{"formula": "C6H6ClNO2S", "sg": "Cc", "xc": "r2SCAN+rVV10", "ΔHf [eV per atom]": -0.27}